First-principles data

- O adsorbed at 12.5 per nm² on Ge(100)-(2×1) with one H terminating each dimer atom, in-plane supercell area: 1.28 nm2: r²SCAN+rVV10 (remark: a rebuilt layer, which a real surface needn't reach; from a provisional projection) ICOHP_avg,before of retained Ge–Ge back bonds for surface Ge that ends up bonded to 3 added O -5.22 eV, avg. ICOHP (Ge–Ge back bonds, intact), after modification, surface Ge bound to 3 added O -5.52 eV
- 13.1 H atoms nm⁻² on initially bare Si0.5Ge0.5(100) with p(2×2) buckled dimers, in-plane supercell area: 1.23 nm2: r²SCAN+rVV10 (remark: a rebuilt layer, which a real surface needn't reach; from a provisional projection; one random arrangement of the alloy) mean Si–Ge back-bond ICOHP on the unmodified surface (bonds that stay intact, surface Si later lifted and bonded to 3 added H) -5.03 eV, bond-averaged ICOHP after modification between a lifted surface Si bound to 3 added H and the Ge neighbours to which it is still back-bonded -5.43 eV